{"formula": "CH2N_ads → CH2_ads + N_ads on aluminum-terminated Al3Ti(110)", "xc": "harmonic transition-state theory on rev-vdW-DF2", "remark": "this method missed its lab check on barriers", "log10 of the forward rate constant in s⁻¹ at 200 °C": 2.0, "log10 of the forward rate constant in s⁻¹ at 300 °C": 3.9, "log10 of the forward rate constant in s⁻¹ at 400 °C": 5.3, "base-10 logarithm of the per-site reverse rate constant in s⁻¹ at 300 °C and unit coverages": 1.0}
{"formula": "reaction of adsorbed MoOCl4 with adsorbed Si to give adsorbed MoOCl3 and adsorbed SiCl on Mo(110) pre-covered with 10.7 Si atoms per nm²", "case": "1.12 nm² cell", "xc": "harmonic transition-state theory on optB88-vdW//rev-vdW-DF2", "remark": "the same calculation in rev-vdW-DF2 missed its lab check on clean surfaces' barriers; the surface itself rearranges; an adsorbed state may be short-lived; it may split as it lands; a ligand has nearly left the adsorbed molecule; only an estimate, as no saddle converged; may be too fast, as any rise to the separated fragments isn't counted", "log10 of the forward rate constant in site⁻¹ s⁻¹ at 200 °C and unit coverages": 4.5, "log10 of the forward rate constant in site⁻¹ s⁻¹ at 300 °C and unit coverages": 5.8, "log10 of the forward rate constant in site⁻¹ s⁻¹ at 400 °C and unit coverages": 6.8}
{"formula": "the reaction cyclo[CCH2CH2CH(O)CHCH2CH2CH]* → cyclo[CCH(O)CH2CH2CCHCH2CH2]* + H* on Ru(0001)", "xc": "harmonic transition-state theory on r²SCAN+rVV10//rev-vdW-DF2", "remark": "the same calculation in rev-vdW-DF2 missed its lab check on barriers", "log10 of the forward rate constant in s⁻¹ at 200 °C": 11.3, "log10 of the forward rate constant in s⁻¹ at 300 °C": 11.6, "log10 of the forward rate constant in s⁻¹ at 400 °C": 11.9, "base-10 logarithm of the per-site reverse rate constant in s⁻¹ at 300 °C and unit coverages": 9.3}
{"formula": "SiH2F2* dissociation to SiH2F* + F* on Si-terminated RhSi(011), a MnP-type structure indexed with b < a < c", "xc": "harmonic transition-state theory on RPBE//rev-vdW-DF2", "remark": "further bonds break past the saddle", "log10 of the forward rate constant in s⁻¹ at 200 °C": 8.2, "log10 of the forward rate constant in s⁻¹ at 300 °C": 9.0, "log10 of the forward rate constant in s⁻¹ at 400 °C": 9.5, "base-10 logarithm of the per-site reverse rate constant in s⁻¹ at 300 °C and unit coverages": 1.5, "log₁₀ of the surface reaction probability per collision from the gas phase at 300 °C": -7.9}
{"formula": "Al(CH3)Cl* → Al(CH3)* + Cl* on W(110)", "xc": "harmonic transition-state theory on optB88-vdW//rev-vdW-DF2", "remark": "the same calculation in rev-vdW-DF2 missed its lab check on barriers; a bond is so stretched that an adsorbate may be little more than its pieces", "log10 of the forward rate constant in s⁻¹ at 200 °C": 12.3, "log10 of the forward rate constant in s⁻¹ at 300 °C": 12.3, "log10 of the forward rate constant in s⁻¹ at 400 °C": 12.4}
{"formula": "H2* dissociation into 2 H* on the Si-terminated (112) surface of tetragonal MoSi2", "xc": "harmonic transition-state theory on optB88-vdW//rev-vdW-DF2", "remark": "the same calculation in rev-vdW-DF2 missed its lab check on barriers", "log10 of the forward rate constant in s⁻¹ at 200 °C": 2.4, "log10 of the forward rate constant in s⁻¹ at 300 °C": 3.6, "log10 of the forward rate constant in s⁻¹ at 400 °C": 4.5, "base-10 logarithm of the per-site reverse rate constant in s⁻¹ at 300 °C and unit coverages": -1.6, "log₁₀ of the surface reaction probability per collision from the gas phase at 300 °C": -7.7}
{"formula": "the reaction CH3CH* + O* → CH3C* + OH* on Rh(111)", "xc": "harmonic transition-state theory on optB88-vdW//rev-vdW-DF2", "remark": "the same calculation in rev-vdW-DF2 missed its lab check on barriers; only an estimate, as no saddle converged", "log10 of the forward rate constant in site⁻¹ s⁻¹ at 200 °C and unit coverages": 5.6, "log10 of the forward rate constant in site⁻¹ s⁻¹ at 300 °C and unit coverages": 7.0, "log10 of the forward rate constant in site⁻¹ s⁻¹ at 400 °C and unit coverages": 8.0, "base-10 logarithm of the per-site reverse rate constant in s⁻¹ at 300 °C and unit coverages": 2.5}
{"formula": "the reaction Ti(cyclo[CCHCHCHCHCH])* → Ti* + cyclo[CCHCHCHCHCH]* on N/Ti-terminated TiN(100)", "xc": "harmonic transition-state theory on rev-vdW-DF2", "remark": "this method missed its lab check on barriers; no saddle was found on the path", "log10 of the forward rate constant in s⁻¹ at 200 °C": -5.4, "log10 of the forward rate constant in s⁻¹ at 300 °C": -2.0, "log10 of the forward rate constant in s⁻¹ at 400 °C": 0.4}
{"formula": "CCOH* → CCO* + H* on Ir(211)", "xc": "harmonic transition-state theory on r²SCAN+rVV10//rev-vdW-DF2", "remark": "the same calculation in rev-vdW-DF2 missed its lab check on barriers", "log10 of the forward rate constant in s⁻¹ at 200 °C": 2.3, "log10 of the forward rate constant in s⁻¹ at 300 °C": 4.2, "log10 of the forward rate constant in s⁻¹ at 400 °C": 5.5, "base-10 logarithm of the per-site reverse rate constant in s⁻¹ at 300 °C and unit coverages": 1.0}
{"formula": "reaction cyclo[CH2CH2CH2CH2CH2]* → cyclo[CH2CH2CH2CH2CH]* + H* on Si-terminated TiSi(210) (axes b < c < a)", "xc": "harmonic transition-state theory on rev-vdW-DF2", "remark": "this method missed its lab check on barriers", "log10 of the forward rate constant in s⁻¹ at 200 °C": 3.0, "log10 of the forward rate constant in s⁻¹ at 300 °C": 4.4, "log10 of the forward rate constant in s⁻¹ at 400 °C": 5.5, "base-10 logarithm of the per-site reverse rate constant in s⁻¹ at 300 °C and unit coverages": 8.1, "log₁₀ of the surface reaction probability per collision from the gas phase at 300 °C": -7.0}
{"formula": "the reaction MoN* → Mo* + N* on Mo/N-terminated β-Mo2N(001)", "xc": "harmonic transition-state theory on r²SCAN+rVV10//rev-vdW-DF2", "remark": "the same calculation in rev-vdW-DF2 missed its lab check on barriers; the saddle has no imaginary mode on a rigid slab; the barrier may be too low, as DFT didn't follow the whole path", "log10 of the forward rate constant in s⁻¹ at 200 °C": 1.8, "log10 of the forward rate constant in s⁻¹ at 300 °C": 3.7, "log10 of the forward rate constant in s⁻¹ at 400 °C": 5.0, "base-10 logarithm of the per-site reverse rate constant in s⁻¹ at 300 °C and unit coverages": 6.5}
{"formula": "CH3C(CH3)NCHC_ads → CH3C(CH2)NCHC_ads + H_ads on silicon-terminated CoSi2(111)", "xc": "harmonic transition-state theory on optB88-vdW//rev-vdW-DF2", "remark": "the same calculation in rev-vdW-DF2 missed its lab check on barriers", "log10 of the forward rate constant in s⁻¹ at 200 °C": 5.3, "log10 of the forward rate constant in s⁻¹ at 300 °C": 6.6, "log10 of the forward rate constant in s⁻¹ at 400 °C": 7.5, "base-10 logarithm of the per-site reverse rate constant in s⁻¹ at 300 °C and unit coverages": 9.5}
{"formula": "decomposition of adsorbed AlCl to Al and Cl adatoms over aluminum-terminated RuAl(100)", "xc": "harmonic transition-state theory on RPBE//rev-vdW-DF2", "log10 of the forward rate constant in s⁻¹ at 200 °C": 10.2, "log10 of the forward rate constant in s⁻¹ at 300 °C": 10.6, "log10 of the forward rate constant in s⁻¹ at 400 °C": 10.9, "base-10 logarithm of the per-site reverse rate constant in s⁻¹ at 300 °C and unit coverages": 8.5, "log₁₀ of the surface reaction probability per collision from the gas phase at 300 °C": 0.0}
{"formula": "CH3CHCH2* → CH2CHCH2* + H* on Ni(111)", "xc": "harmonic transition-state theory on RPBE//rev-vdW-DF2", "log10 of the forward rate constant in s⁻¹ at 200 °C": 7.8, "log10 of the forward rate constant in s⁻¹ at 300 °C": 8.7, "log10 of the forward rate constant in s⁻¹ at 400 °C": 9.4, "base-10 logarithm of the per-site reverse rate constant in s⁻¹ at 300 °C and unit coverages": 8.5, "log₁₀ of the surface reaction probability per collision from the gas phase at 300 °C": -8.4}
{"formula": "CCHCCHC(ads) → CCHC(ads) + CHC(ads) on Co(0001)", "xc": "harmonic transition-state theory on RPBE//rev-vdW-DF2", "remark": "the barrier may be too low, as DFT didn't follow the whole path", "log10 of the forward rate constant in s⁻¹ at 200 °C": 0.4, "log10 of the forward rate constant in s⁻¹ at 300 °C": 2.7, "log10 of the forward rate constant in s⁻¹ at 400 °C": 4.3, "base-10 logarithm of the per-site reverse rate constant in s⁻¹ at 300 °C and unit coverages": 4.7}
{"formula": "the reaction Si2H6* + F* → SiH3SiH2* + HF* on Si-terminated IrSi(011) (axes b < a < c)", "xc": "harmonic transition-state theory on optB88-vdW//rev-vdW-DF2", "remark": "the same calculation in rev-vdW-DF2 missed its lab check on barriers; the path may rise further; only an estimate, as no saddle converged", "log10 of the forward rate constant in site⁻¹ s⁻¹ at 200 °C and unit coverages": 8.6, "log10 of the forward rate constant in site⁻¹ s⁻¹ at 300 °C and unit coverages": 9.2, "log10 of the forward rate constant in site⁻¹ s⁻¹ at 400 °C and unit coverages": 9.6}